Simulation summary

crystal  symmetry  functional  electronic density of states near the Fermi level (within about 0.2 eV) [states/eV per atom]
Zn2PbAs3  Cm, no. 8  r²SCAN  0.388